At the r2SCAN level, a Cu-for-Zn substitution (Cu(Zn)) in zinc-blende ZnS (F-43m) shows a nearest-neighbour Cu–S distance, charge state 0 of 2.31 Å and a distance of the Cu atom from the lattice site, charge 0 of 0.01 Å.
According to r2SCAN+rVV10//rev-vdW-DF2, Hf(N(CH3)2)(NH2)* → Hf(NH2)* + N(CH3)2* on HfN(100) (mixed Hf/N termination) (remark: this method puts whole depositions too far uphill) has a ΔE_r (each adsorbed species calculated separately) of 1.23 eV.
At the r2SCAN level, sphalerite-type AlN with Sr and Hf occupying 4.17% and 4.17% of the cation sublattice, respectively (0 GPa, Al44Sr2Hf2N48 quasirandom supercell, single configuration) (remark: not checked against measurements) shows an E − E_wz of 74.3 meV per formula unit.
According to r2SCAN+rVV10, the reaction Sn-O + NH3 → Sn-NH2 + H-O of one molecule with one Sn-O bond in a-ZnSnO3 (single typical site, bond length 2.06 Å, first shell of target Sn: 6 O, of leaving O: 2 Zn and 2 Sn, angles to the bond at O: 91°, 98°, 104°) (remark: a learned potential made the glass; other bonds change too; rough, as the saddle's unstable mode wasn't resolved; the attacked bond doesn't fully break; includes a lasting rearrangement of the glass) has a ΔZPE‡ relative to the separated gas molecule and glass host of 0.07 eV.
According to r2SCAN, a Zn atom (bonded to 4 O; to 5 O without the defect; 2.19 Å from the defect) at an O vacancy holding one H (charge -1; as H on metal; the missing O was bonded to 3 In and 1 Zn; nearest metals In at 1.8 Å, In at 2.1 Å, Zn at 2.2 Å, In at 2.3 Å and Ga at 3.2 Å) in amorphous indium gallium zinc oxide with an atomic ratio of In:Ga:Zn = 2:1:1 (remark: not checked against measurements; a learned potential made the glass; it may ionize in a larger cell; metals trap two of the electrons, and in HSE06 such forms are almost never as stable as charge +1; without the cell's charged background, about 0.2 eV higher per unit of positive charge; with the core hole its sign may differ) has an initial-state Zn 1s core-level binding energy shift relative to the Zn average in the defect-free film of 0.17 eV and a defect-induced initial-state shift in the Zn 1s binding energy of the same atom of 0.59 eV.
At the HSE06 on r2SCAN geometries level, an O atom (neighbours Ga at 1.90 Å (which has 3 O), Zn at 1.99 Å (4 O), Ga at 2.14 Å (5 O), Zn at 2.15 Å (4 O); 5.56 Å from the defect) at an O vacancy holding one H (charge 0; as H on metal; the missing O was bonded to 2 Ga and 1 Zn; nearest metals Ga at 1.8 Å, Ga at 1.8 Å, Zn at 2.2 Å, Ga at 3.0 Å and Zn at 3.1 Å) in amorphous Ga-Zn-O with Ga:Zn = 2:1 (remark: not checked against measurements; a learned potential made the glass; this form is never the stable one in HSE06) shows an isotropic ¹⁷O hyperfine constant a_iso of -48.2 MHz, a smallest-magnitude principal value of the ¹⁷O hyperfine tensor of -38.0 MHz, an intermediate-magnitude principal component of the oxygen-17 hyperfine interaction of -38.3 MHz and a ¹⁷O hyperfine tensor eigenvalue of greatest magnitude of -68.2 MHz.
At the r2SCAN+rVV10//rev-vdW-DF2 level, the reaction Ir(Cp)* → Ir* + (Cp)* on Ir(111) precovered with 3.9 N per nm² (simulation cell of 1.03 nm² in the surface plane) (remark: the same calculation in rev-vdW-DF2 missed its lab check on clean surfaces' barriers; DFT didn't follow the whole path) shows an activation energy (E_a) relative to the adsorbed reactant state of 1.81 eV, a reverse activation barrier from the separately adsorbed products of 0.46 eV and a ΔΔE_TS (covered − clean, each vs. gas phase) of 0.74 eV.
According to HSE06 ΔSCF on r2SCAN+rVV10 geometries, a W atom (in F5W; bonded to 5 F, and to 2 O of the surface) of the adsorbed product of the step WF6 → WF5* + F* on clean MgO(100) (areal coverage of 0.71 per square nanometer) (remark: not checked against measurements; the product may have lower forms; less sure, as electrons probably drifted into a level that the hole pulls down; less sure for a transition metal in a compound) has a ΔBE(W 4f7/2) vs. gas-phase WF6 (reference W bonded to 6 F) of -5.14 eV.
According to RPBE, grain boundary diffusion of Ga along the Σ5 (210)[001] symmetric tilt grain boundary in fcc Cu (remark: the same calculation in r2SCAN missed its lab check) has a relative energy of substitutional Ga, referenced to the most stable Ga state there of 0.00 eV, an energy of the Ga_Cu–V_Cu pair relative to the most stable Ga state there of 0.23 eV and an energy of interstitial or interstitialcy Ga above the most favourable Ga configuration there of 0.24 eV.
At the DD-r2SCAN level, a B-for-Al substitution adjacent to a vacant N site (B(Al)–Va(N)) in wurtzite AlN (P6_3mc) (total magnetic moment 1 μB for q = -2 and 0 μB for q = -3, metastable configuration at q = -2) (remark: it has rearranged away from the named sites; one charge is never the lowest (negative U); the same atoms are lower as another defect; such values missed their lab check) shows a vertical transition energy for radiative electron capture, initial charge state -2 of 0.09 eV, a vertical electron photoionization energy of the defect in charge state -3 of 2.03 eV, a classical (Franck-Condon) emission energy for radiative hole capture at charge -3 of 4.62 eV and a vertical valence-band-to-defect transition energy, initial charge -2 of 6.56 eV.
According to r2SCAN, an O atom (bonded to 2 Ga and 1 Zn; 3.15 Å from the defect) at an O vacancy (charge 0; the missing O was bonded to 1 In and 2 Zn; nearest metals Zn at 1.9 Å, Zn at 2.0 Å, Ga at 2.7 Å, In at 2.7 Å and Zn at 3.5 Å) in amorphous In-Ga-Zn oxide (In:Ga:Zn = 1:1:2) (remark: such values missed their lab check; a learned potential made the glass) has an electric quadrupole coupling constant C_Q of the O-17 nucleus of 5.15 MHz and an EFG tensor asymmetry of 0.09.
According to r2SCAN + one-dimensional multiphonon theory with HSE06 coupling, a Cu-for-Cd substitution (Cu(Cd)) in zinc-blende CdTe (F-43m) (spin state with total moment 1 μB for defect charge 0 and 0 μB for defect charge -1) (remark: from an extrapolated curve; near or past the s-wave limit, so it only shows fast capture; such values missed their lab check badly, and real capture can be far faster) has a direct NMP hole capture cross section, 300 K, charge state -1 of 4.2e-14 cm².
According to r2SCAN+rVV10//rev-vdW-DF2, the reaction 3 Mo(PF3)6(g) + SiH3N(CH3)2(g) → Mo3Si(s) + 18 PF3(g) + CH3NCH2(g) + 2 H2(g) (remark: this method missed its lab check, putting depositions too far uphill) has a reaction free energy ΔG(T = 200 °C, p_i = 1 bar for each gas) of -1.51 eV.
At the HSE06-D3(BJ)//r2SCAN+rVV10 level, the reaction O-WCl3(OH)* + H2O → O-WCl2(OH)2* + HCl (co-reactant's ligand exchange; following O-H* + WCl5 → O-WCl4* + HCl and then O-WCl4* + H2O → O-WCl3(OH)* + HCl; the grafted W is bonded to one O and one OH of the surface) on α-cristobalite SiO2(101) with 4.9 single silanols per nm² (1.63 nm² cell) (remark: r2SCAN+rVV10 missed its lab check on barriers; a higher saddle may lie on the way; a lower path may exist) shows a barrier height referenced to the adsorbed state of 1.13 eV, an E_TS relative to separated reactants of -0.08 eV, a backward barrier from the adsorbed products of 0.15 eV and an energetic span of the reaction path, desorption included (largest rise from any state to a later one) of 1.40 eV.
At the PBEsol level, the band of the bend of OH bonded to three La (the lower in wavenumber of 2 such; one mode per cell) at the reacting site before the step O-H* + SiMe3(NMe2) → O-SiMe3* + HNMe2 on hexagonal La2O3(0001) hydroxylated to 10.0 OH groups per nm² (lateral cell size 1.2 nm²) (remark: such values missed their lab check in r2SCAN+rVV10; one of several forms of this termination) shows a ν̃_harm of 391 cm-1.
According to r2SCAN, vanadium diffusing by the vacancy mechanism in IrO2 (P4_2/mnm) (substituting for Ir, as a complex with a vacant Ir site) (remark: not checked against measurements; activation energies built on it missed their lab check) has a 3D migration barrier of 5.21 eV and a peak energy of the highest impurity–vacancy exchange step, measured from the most strongly bound impurity–vacancy pair of 3.73 eV.
At the r2SCAN + harmonic transition-state theory level, migration of the He interstitial in CoSi2 (Fm-3m) (kick-out of Co by He en route, 1 bar He, infinite dilution, compound formation suppressed) (remark: not checked against measurements; one saddle of the network is mostly a move of host atoms, with an assumed prefactor) shows a common logarithm of the permeability coefficient in atoms per metre per second at 100 °C of -45.4, a common logarithm of the permeability coefficient in atoms per metre per second at 400 °C of -17.9 and a common logarithm of the permeability coefficient in atoms per metre per second at 800 °C of -5.1.
At the PBEsol on r2SCAN+rVV10 geometries level, perovskite SrZrO3 with 1 Ge for Zr in 8 formula units (stress-free, space group P-1, pseudocubic axes a ≤ b ≤ c) (remark: not checked against measurements) shows a mean Born dynamical charge of strontium in the a direction of 2.50 e, a mean Born charge of strontium in the b direction of 2.53 e, an avg. Sr Born effective charge (BEC, cc component) of 2.53 e, a mean Born dynamical charge of zirconium in the a direction of 5.88 e, a mean Born charge of zirconium in the b direction of 5.88 e and an avg. Zr Born effective charge (BEC, cc component) of 5.88 e.
According to PBEsol ΔSCF on HSE06 geometries, a Si atom (bonded to 1 F at 1.57 Å and 3 O at 1.59 to 1.61 Å; bonded to the added F; 3.7 Å into the amorphous SiO2 from the interface) at an O vacancy with added 2 F (charge 0; 5.3 Å into the amorphous SiO2 from the interface) in a stack of atomistic model 2 of the all-amorphous SiO2-on-InGaZnO4 stack (remark: atoms' shifts narrowly missed their lab check; one small model of the interface; the frozen core made Si's shifts 12% too large in test molecules) has a change in the same atom's Si 2p binding energy on introducing the defect of 0.30 eV, a Si 2p chemical shift due to initial-state effects, relative to the same atom in the defect-free system of 0.18 eV and a final-state relaxation contribution to the Si 2p BE shift vs. the same atom with no defect of 0.12 eV.
At the r2SCAN+rVV10 on r2SCAN geometries level, the recoil ejection of AlCl from the surface of non-crystalline Al2O3 with OH, rearranged, then with added HCl at an areal density of 0.9 nm⁻² (kick along the outward normal to the group fragment of 1 Al and 1 Cl as a whole, which has 4 Al-O bonds to the surface and whose Al lies 2.50 Å below the highest atom, 1.11 nm² cell at 0 K) (remark: not checked against measurements; a learned potential made the glass) shows a frozen-atom removal energy (to take neutral fragment of 1 Al and 1 Cl far away with every atom frozen) of 12.71 eV.
At the ωB97M-V//ωB97X-D3(BJ) level, the gas-phase reaction MoO2(NH2)Br + NH3 → MoO2(NH2)2 + HBr (remark: this method missed its lab check on activation energies; the saddle lies below the separated products) shows a 298 K activation enthalpy for the singlet channel measured from the separated-reactant asymptote of 53.3 kJ/mol.
At the ωB97X-D3(BJ) level, an intermediate of the gas-phase ligand exchange Ir(Me-amd)(CO)2 + AlCl3 → IrCl(CO)2 + Al(Me-amd)Cl2 (singlet, with both the old and the new bonds; Me-amd: N,N'-dimethylacetamidinate) shows a ΔS with respect to the free reactants at 298 K and 1 bar of -197.2 J/(mol K), an additional inter-reactant Ir–Al bond distance of 2.93 Å, a Mayer bond order of the extra iridium–aluminum bond connecting the two reactant fragments of 0.15 and a Hirshfeld fragment charge (first reactant) of 0.21 e.
At the optB88-vdW//rev-vdW-DF2 level, RuOF4* → RuF4* + O* on Ru(0001) precovered with 4.9 C2H5/nm² (simulation cell of 1.02 nm² in the surface plane) (remark: the same calculation in rev-vdW-DF2 missed its lab check on clean surfaces' barriers; the layer has a lower arrangement that the search missed; the saddle has no imaginary mode on a rigid slab; the search may have missed a lower arrangement of the layer) shows an activation energy (E_a) relative to the adsorbed reactant state of 0.21 eV and a ΔΔE_TS (covered − clean, each vs. gas phase) of -0.09 eV.
According to r2SCAN, a Ni-for-Ti substitution (Ni(Ti)) in tetragonal PbTiO3 (P4mm) (remark: this charge state isn't settled) has a nickel Bader net charge at a total defect charge of 0 of 1.54 e and a nickel Bader net charge at a total defect charge of -1 of 1.48 e.